## cubic BN, vacancy-sulfur pair ($\mathrm{V_{B}}$–$\mathrm{S_{N}}$), charge -1, spin 1/2, about C3v symmetry, nucleus: B with 3 N at 1.54 to 1.57 Å and 1 S at 1.84 Å, 1.84 Å from the atom with the most spin, mean of 3 alike
r²SCAN on HSE06 geometries results
¹¹B quadrupolar coupling constant C$_{Q}$: -0.31 MHz
site spin magnetisation (Voronoi-cell integration): 0.012 electrons